Computed values

r2SCAN+rVV10 run on α-cristobalite SiO2(101) with 4.9 single silanols per nm², Ta atom (in C6H19N3OTa; bonded to 3 N and O, and to O of the surface) of the adsorbed product of the step O-Ta(NMe2)4* + H2O → O-Ta(NMe2)3(OH)* + HNMe2 (earlier: Ta(NMe2)5 binds at O-H and loses NMe2 as HNMe2), coverage 0.61 per nm² (remark: the product may have lower forms) finished: Ta-N bond length (min) = 1.94 angstrom, length of the longest tantalum–nitrogen bond = 2.00 angstrom, bonded Ta–O distance = 2.09 angstrom, tantalum–oxygen bond distance to the surface = 1.96 angstrom, vertical offset Δz from the highest non-H atom of the pre-adsorption surface = 1.9 angstrom
r2SCAN+rVV10 run on clean RuAl(110) surface, Ta atom (in C8H24N4Ta; bonded to 4 N, and to 2 Ru and 2 Al of the surface) of reacted Ta(NMe2)5 (split into C8H24N4Ta (on Al and Ru), C2H5N (on Al and Ru) and H (on Ru)), areal coverage of 1.00 per square nanometer (remark: other products may be lower) finished: Ta-N bond length (min) = 2.01 angstrom, length of the longest tantalum–nitrogen bond = 2.22 angstrom, minimum Ta–Ru bond distance to the substrate = 2.64 angstrom, maximum Ta–Ru bond distance to the substrate = 2.69 angstrom, minimum Ta–Al bond distance to the substrate = 3.09 angstrom, maximum Ta–Al bond distance to the substrate = 3.30 angstrom
r2SCAN+rVV10 run on bare cubic TaN(100), distorted, surface Ta atom (bonded to 5 N; 0.7 Å below the surface's top heavy atom; one of 16 alike) (remark: the thin slab distorts; the surface is metastable, as it has a lower form) finished: Ta-N bond length (min) = 2.12 angstrom, length of the longest tantalum–nitrogen bond = 2.37 angstrom
r2SCAN+rVV10 run on uncovered (110) face of molybdenum, Ta atom (in C8H24N4Ta; bonded to 4 N, and to Mo of the surface) of the adsorbed product of the step Ta(NMe2)5 → Ta(NMe2)4* + NMe2*, areal coverage of 0.89 per square nanometer (remark: the product may have lower forms) finished: Ta-N bond length (min) = 2.05 angstrom, length of the longest tantalum–nitrogen bond = 2.15 angstrom, tantalum–molybdenum bond distance to the surface = 2.79 angstrom, vertical offset Δz from the highest non-H atom of the pre-adsorption surface = 2.5 angstrom
r2SCAN+rVV10 run on am-InGaZnO4 with a surface OH concentration of 6.9 per nm², Ta atom (in C10H31N5Ta; bonded to 5 N, and to O of the surface) of reacted Ta(NMe2)5 (turned into C10H31N5Ta (with H from the slab, on Ga and O)), areal coverage of 0.86 per square nanometer (remark: one small patch, and a learned potential made the glass; the surface is metastable, as it has a lower form; other products may be lower) finished: Ta-N bond length (min) = 2.00 angstrom, length of the longest tantalum–nitrogen bond = 2.42 angstrom, tantalum–oxygen bond distance to the surface = 1.98 angstrom, vertical offset Δz from the highest non-H atom of the pre-adsorption surface = 1.7 angstrom